First-principles data

1. polar Pca2₁ phase of Hf0.5Zr0.5O2 doped with N on 3.12% of anion sites and compensated by vacancies on 1.56% of O sites, (001)-oriented film at 0% biaxial strain, single Hf16Zr16O61N2 special quasirandom structure, lowest unconstrained polarization-switching path found for 32 formula units: DFT-PBEsol (remark: not checked against measurements; the path passes a structure below both polar states) switching barrier E_b 39.1 meV per formula unit
2. bare Ni(111) substrate, ordered monolayer of the phosphonic acid C12H27O3P (R-PO(OH)2 → RPO3H* + ½ H2, R = dodecyl), grafting density 3.85 molecules/nm², 1 per simulation cell: rev-vdW-DF2 (remark: not checked against measurements) SAM formation energy per molecule vs the unfunctionalized surface and gas-phase precursor (negative if exothermic) -2.31 eV, area-normalised energy of reaction between the uncoated substrate and the vapour (negative when exothermic) -8.9 eV/nm², bare-substrate work function 5.37 eV
3. wet-etch step in which aqueous H3PO4 breaks the Sn-O bond of Sn(OH)3-OGa(OH)2(H2O) (cluster model of an IGZO- or ITO-type oxide of In, Ga, Zn or Sn), 3 additional explicit water molecules, 1 M etchant, pathway in which the metal first binds the incoming group: r²SCAN-D4/SMD//B3LYP-D4 (remark: this method missed its lab check; the change with temperature is unreliable; a lower path may exist; the metal has fewer neighbors than in many solids, so may react far more easily than its film; the metal may hold too few waters; ωB97M-V's barriers on metals are below measured ones; forms with a further bridge, which can be much lower, were left out) log₁₀(k_TST/s⁻¹) per bond (160 °C, [etchant] = 1 M) 5.5
4. amorphous In-Zn mixed oxide with a molar In-to-Zn ratio of 1:2, O atom (bonded to 1 In and 2 Zn; 2.87 Å from the defect) at an O vacancy with one H 2.9 Å away (charge -1; as H on metal; the missing O was bonded to 1 In and 3 Zn; the metals nearest to the vacant site are Zn at 1.5 Å, Zn at 1.6 Å, Zn at 1.9 Å, In at 2.7 Å and In at 2.9 Å): LAK on r²SCAN geometries (remark: such values missed their lab check; a learned potential made the glass; metals trap two of the electrons, and in HSE06 such forms are almost never as stable as charge +1) electric quadrupole coupling constant C_Q of the O-17 nucleus 4.12 MHz
5. gas-phase dissociative ionization e⁻ + Ti(vinyl)(NMe2)3 → Ti(NMe2)3⁺ + C2H3 + 2 e⁻: ωB97M-V//ωB97X-D3(BJ) (remark: not checked against measurements) 0 K thermochemical limit for the reaction 8.84 eV
6. baddeleyite-type hafnia, oxygen-site phosphorus (P(O)), O_3c site, defect charge -1, off-site relaxation of P: DFT-HSE06 shortest P–Hf distance among the neighbors of P and of its initial site 2.38 Å, P–Hf bond-stretching force constant (closest Hf atom among the neighbours of P and of its original site) 12.8 eV/Å², 2nd shortest P–Hf distance, counting neighbors of P and of its unrelaxed position 2.39 Å, longitudinal force constant between P and the 2nd nearest of the Hf atoms neighboring it or its starting site 11.2 eV/Å², phosphorus–hafnium separation (3rd closest Hf atom neighbouring P or its initial position) 2.57 Å, P–Hf stretching force constant for the 3rd nearest Hf among the neighbors of P and of its initial site 5.0 eV/Å²
7. H-terminated Si(111) (one H per top-layer Si atom), reacted CH2 (turned into CH3 (with H from the slab, on Si)), surface coverage 0.87 nm⁻²: r²SCAN on r²SCAN+rVV10 geometries (remark: other products may be lower) vacuum level with the adsorbate relative to that of the adsorbate-free surface -0.15 eV
8. SiH2Cl2* → SiH2Cl* + Cl* on Nb-precovered, Si-terminated NbSi2(10-12) (16.9 Nb/nm²), simulation cell of 1.53 nm² in the surface plane: optB88-vdW//rev-vdW-DF2 (remark: the same calculation in rev-vdW-DF2 missed its lab check on clean surfaces' barriers; the layer has a lower arrangement that the search missed; the surface itself rearranges; the layer is metastable; further bonds break past the saddle) E_a,app (from the gas-phase reactant) -3.08 eV
9. rutile (titania), gallium-vacancy pair (Ga(Ti)–V(O)), charge +2, spin 1/2, about C1 symmetry, nucleus: O with 1 Ga at 2.02 Å and 2 Ti at 2.14 to 2.18 Å, with the most spin: PBEsol on HSE06 geometries ¹⁷O Fermi contact term -22.5 MHz, anisotropic part b of the ¹⁷O hyperfine interaction (A∥ = a_iso + 2b) -82.3 MHz, ¹⁷O nuclear quadrupole coupling e²Qq/h -6.52 MHz, Voronoi spin population of the atom 0.571 electrons
10. hydroxylated α-Al2O3(0001), with 15.3 bridging OH per nm², reaction O-H* + Ta(NtBu)(NEt2)3 → O-Ta(NtBu)(NEt2)2* + HNEt2 (first ligand exchange), 1.37 nm² cell: HSE06-D3(BJ)//r²SCAN+rVV10 (remark: not checked against measurements) adsorption energy prior to reaction, negative for binding -1.44 eV, net reaction energy including product desorption, from separated reactants to separated products -1.14 eV, reaction energy from separated reactants to separated products, best site found -2.08 eV, reaction energy to the adsorbed product state, referenced to the separated reactants, before desorption -0.44 eV
11. the reaction Rh(acac)(cod)* → Rh(cod)* + acac* on Rh(211) precovered with 5.6 CH3 per nm², 1.78 nm² cell, acac: acetylacetonate, cod: 1,5-cyclooctadiene: optB88-vdW//rev-vdW-DF2 (remark: the same calculation in rev-vdW-DF2 missed its lab check on clean surfaces' barriers; the barrier may be too high, as the path starts above the reactants' lowest state; the clean surface was searched harder than the layer; DFT didn't follow the whole path) transition-state energy relative to that on the clean surface, both referenced to the gas phase 2.34 eV
12. encounter complex for gas-phase conversion of RhCl3 and GeH4 into RhHCl2 and GeH3Cl by ligand exchange, spin singlet: ωB97X-D3(BJ) r_Rh–Ge (extra reactant–reactant bond) 2.40 Å, Rh-Ge Mayer bond order (extra bond between the reactants) 0.58, r_Rh–H (extra reactant–reactant bond) 1.86 Å, Rh-H Mayer bond order (extra bond between the reactants) 0.31, Hirshfeld charge of the first reactant fragment -0.27 e
13. C diffusion in the Σ9 symmetric tilt grain boundary of fcc Ir with (221) boundary plane and [1-10] tilt axis: RPBE (remark: the same calculation in r2SCAN missed its lab check) E_m of interstitial C along [1-10] 0.58 eV, E_m of interstitial C along [11-4] 2.10 eV
14. antipolar orthorhombic (Pbca) Hf0.75Zr0.25O2 with Sr on 6.25% of the cation sites and compensating vacancies on 3.12% of the O sites, stress-free, one quasi-random Hf23Zr7Sr2O62 cell: DFT-PBEsol (remark: not checked against measurements) energy difference from the polar Pca2_1 phase, E − E(Pca2_1) -23.0 meV per formula unit
15. adsorbate-free Co(0001), surface Co atom (bonded to 9 Co, and to 2 C of the adsorbate; 0.2 Å above the adsorbate-free surface's top heavy atom) beside intact adsorbed Mo(C6H6)2, surface coverage 1.19 nm⁻²: r²SCAN+rVV10 (remark: partly dissociated, with a bond stretched by over 18%) lower end of the Co–Co bond-length range 2.44 Å, maximum Co–Co bond length 2.59 Å, minimum Co–C bond distance to the adsorbed species 2.06 Å, maximum Co–C bond distance to the adsorbate 2.32 Å
16. α-quartz silicon dioxide in P3_221, No. 154, zirconium-oxygen pair (Zr(Si)–O(i)), N↑ − N↓ equivalent to 1 μB at q = +1 and 0 μB at q = 0: HISS (remark: it has rearranged away from the named sites) ΔQ (+1/0) 12.85 amu^½ Å, largest atom displacement on changing charge state, +1/0 1.16 Å
17. rutile TiO2 with 1 Y for Ti and 1 Cl for O in 16 formula units, lowest arrangement found, stress-free, space group Cm, the ideal rutile cell's axes a ≤ b, single domain at 0 K and fixed strain: r²SCAN+rVV10 with PBEsol's Born charges and ε∞ (remark: this method missed its lab check; the rutile cell can't hold a distortion that may lower it; a very soft mode makes the permittivity uncertain along one axis; the cell is polar, so this may be a frozen ferroelectric's response; undoped rutile TiO2 comes out much too soft) lowest eigenvalue of ε(0) 30.6, middle eigenvalue of ε_static 126, largest principal static dielectric constant 210
18. gallium(III) nitride (GaN), indium-tin pair (In(Ga)–Sn(Ga)), in the q = +1 charge state: DFT-r2SCAN (remark: such values missed their lab check, which had only other elements) ΔE_B(Ga 2p) relative to the perfect crystal (initial state, mean of 2 atoms 3.6 Å from the defect centre) 0.45 eV, initial-state Ga 2p BE shift vs. pristine bulk (one atom, 4.0 Å from defect center) 0.48 eV, initial-state Ga 2p BE shift vs. pristine bulk (one atom, 4.2 Å from defect center) 0.26 eV, initial-state Ga 2p BE shift vs. pristine bulk (one atom, 4.3 Å from defect center) 0.25 eV, ΔE_B(Ga 2p) relative to the perfect crystal (initial state, mean of 2 atoms 4.6 Å from the defect centre) 0.24 eV, ΔE_B(Ga 2p) relative to the perfect crystal (initial state, mean of 2 atoms 4.7 Å from the defect centre) 0.43 eV
19. amorphous In-Zn oxide (In:Zn = 1:5), In atom (bonded to 6 O at 2.16 to 2.24 Å), defect-free, quenched sample 3: DFT-r2SCAN (remark: such values missed their lab check, which had only other elements; a learned potential made the glass) C_Q(¹¹⁵In) 175 MHz, quadrupolar asymmetry parameter η_Q 0.72
20. F at the Σ3 (111)[1-10] STGB in bcc W, interstitial solute, 1.44×10¹⁴ atoms/cm²: r²SCAN + Landauer transport (remark: this method missed its lab check on pure metals' clean boundaries; may not be converged) excess specific resistance relative to the clean boundary -0.12 fΩ m², ASR (area-specific resistance) 1.35 fΩ m², 1 − T̄ (T̄ = mean electron transmission probability) 53.3 %, Landauer conductance divided by cross-sectional area 0.3948 ×10¹⁵ S/m²
21. aluminum antimonide (AlSb) in F-43m, No. 216, Au substituting for Al at the Al core of a 90° Shockley partial, Burgers vector 1/6⟨112⟩, line along ⟨110⟩, glide plane (111), core structure: glide set, with the double-period reconstruction, one defect per 17.5 Å of line: HSE06 on r²SCAN geometries (remark: not checked against measurements) thermodynamically stable defect charge state at the core, midgap Fermi level 0.00 e, most stable charge state in the bulk with the Fermi level at mid-gap -2 e, +2/0 charge-state transition energy at the dislocation core, referenced to the bulk valence band edge 0.48 eV, bulk defect level (+1/0) above E_v 0.07 eV, bulk defect level (0/-1) above E_v 0.40 eV, bulk defect level (-1/-2) above E_v 0.74 eV
22. amorphous InGaZnO4 bearing 6.9 OH groups per square nanometer, C atom (in C2H7NSi; bonded to 3 H and N; one of 2 alike) of the adsorbed product of the step O-H* + O-SiH(NMe2)2* → (O)2SiH(NMe2)* + HNMe2 (earlier: SiH(NMe2)3 binds at O-H and loses NMe2 as HNMe2), surface coverage 0.86 nm⁻²: r²SCAN ΔSCF on r²SCAN+rVV10 geometries (remark: its lab check passed, but had no case like this; one small patch, and a learned potential made the glass; the surface is metastable, as it has a lower form; the product may have lower forms) C 1s BE (vs. E_vac of the adsorbate-free surface, one-point calibration to experiment) 290.46 eV
23. third transition state in the aqueous cleavage of the Si-O bond of Si(NH2)3-OSiH3 (a cluster model of silicon oxynitride) by water (helped by NH3), 3 further explicit waters, etchant at 1 mol/L, associative path; at this point: Si-O breaks: B3LYP-D4/C-PCM Si(central)–O(leaving) bond length 2.463 Å, abs(ν_imag) 105 cm-1
24. initially bare tetragonal SrTiO3(001), SrO-ended, after replacing 9.9 O per nm² by 2 F each, 1.21 nm² cell: HSE06//r²SCAN+rVV10 (remark: a rebuilt layer, which a real surface needn't reach) energy of the highest occupied electronic state in the slab's upper half, with the vacuum level at zero -6.45 eV, LUMO level of the upper half of the slab relative to vacuum -2.33 eV
25. In2O3 with an amorphous structure, O atom (bonded to 4 In; to 3 In without the defect; 2.72 Å from the defect) at an O vacancy with one H 3.3 Å away (charge -1; as H on metal; the missing O was bonded to 3 In; the metals nearest to the vacant site are In at 1.4 Å, In at 1.9 Å, In at 2.3 Å, In at 3.1 Å and In at 3.8 Å): HSE06 on r²SCAN geometries (remark: such values missed their lab check; a learned potential made the glass; metals trap two of the electrons, and in HSE06 such forms are almost never as stable as charge +1) electric quadrupole coupling constant C_Q of the O-17 nucleus 3.92 MHz
26. monoclinic gallium(III) oxide, gallium-site magnesium (Mg(Ga)), octahedral Ga site, -1 charge state: PBEsol (partly with r²SCAN force constants) + T-matrix (remark: not checked against measurements; the defect's scattering is probably a little low; a charged defect's resonance can depend on the cell's size) lowest phonon scattering resonance frequency (sharp or broad) from phase-shift analysis 5.6 THz
27. activated complex in the gas-phase protolytic reaction between SiH(CH3)(NH2)2 and NH3 that yields SiH(NH2)3 and CH4, reaction path with spin multiplicity 1: ωB97X-D3(BJ) forming H–C bond length 1.53 Å, MBO(H···C) for the bond being formed 0.39
28. O interstitial near the Ge(001) interface with HfO2, 5.9 Å into the amorphous HfO2 from interface 1, the upper (001) face of Ge against HfO2, bonded to 3 Hf + 1 O at charge 0, bonded to 3 Hf at charge -2: DFT-HSE06 (remark: one site in one model; one charge is only metastable; includes a wider rearrangement of the stack; the defect moves or rebonds away from this site; its depth differs with its charge; this method missed its lab check; includes rebonding) ΔQ (-1/-2) 23.1 amu^½ Å
29. bare TiN(100) surface, ordered monolayer of the thiol C12H23F3S (R-SH → RS* + ½ H2, R = 12,12,12-trifluorododecyl), grafting density 3.74 molecules/nm², 1 per simulation cell: rev-vdW-DF2 (remark: this kind of calculation missed its lab check; such changes were mostly too negative) work function shift ΔΦ on coating 2.22 eV
30. aqueous Si-N bond-breaking etch reaction between two HF molecules and the Si(NH2)2(OH)-N(SiH3)2 cluster model of SiN_x, associative mechanism, 3 additional explicit waters, preformed etchant complex at 1 mol/L: LC-ωPBE-D3(BJ)/SMD//B3LYP-D4 (remark: this method missed its lab check; probably overstates the barrier, as another protonated group would leave first; ωB97M-V's Si-N barriers are far below those from measured etch rates) effective activation Gibbs energy at 25 °C (maximum rise above the lowest preceding minimum, reactants included) 76.8 kJ/mol, base-10 logarithm of the per-bond Eyring rate in s⁻¹ at 25 °C and a pre-associated etchant concentration of 1 mol L⁻¹ -0.7
31. amorphous In-Ga mixed oxide with a molar In-to-Ga ratio of 1:2, O atom (bonded to 3 Ga; 2.95 Å from the defect) at an O vacancy (charge 0; the missing O was bonded to 1 In and 3 Ga; nearest metals Ga at 1.6 Å, Ga at 1.7 Å, Ga at 2.3 Å, In at 2.7 Å and Ga at 3.2 Å): DFT-r2SCAN (remark: such values missed their lab check; a learned potential made the glass) electric quadrupole coupling constant C_Q of the O-17 nucleus 5.59 MHz, quadrupolar asymmetry parameter η_Q 0.11
32. ZrO2:Nd (Pca2₁, 6.25% cation-site substitution, 1.56% of O sites vacant for charge balance), epitaxial constraint: polar phase (001), biaxial strain -2%, orientation of lowest energy for this phase, 1 SQS, Zr30Nd2O63: DFT (LDA) (remark: not checked against measurements) energy above the polar Pca2_1 film -23.9 meV per formula unit